| Crystal | Space group | lab value | Method | Bulk modulus [GPa] |
|---|---|---|---|---|
| Mg$_{3}$In$_{2}$S$_{6}$ | R3 | - | r²SCAN | 37 |
| BaC$_{4}$O$_{4}$ | I4/mcm | - | r²SCAN | 53 |
| cubic PbZrO$_{3}$ | - | PbZrO3 (orthorhombic (I), Pbam): bulk modulus 154 GPa (Birch-Murnaghan fit with K' fixed at 4, high-pressure X-ray diffraction) | r²SCAN | 171 |
| Mg$_{3}$WO$_{6}$ | R3 | - | r²SCAN | 157 |
| Sr2PbO4-type Cd$_{2}$SnO$_{4}$ | - | - | r²SCAN | 156 |
| Sr$_{3}$SbP | P2$_{1}$/c | - | r2SCAN+rVV10 | 35 |
| Y$_{3}$AsTe$_{2}$ | I4/mmm | - | r2SCAN+rVV10 | 70 |
| delafossite CuFeO$_{2}$ | - | bulk modulus 156 GPa (delafossite, powder, 3rd-order Birch-Murnaghan fit, high-pressure XRD) | r2SCAN+U | 161 |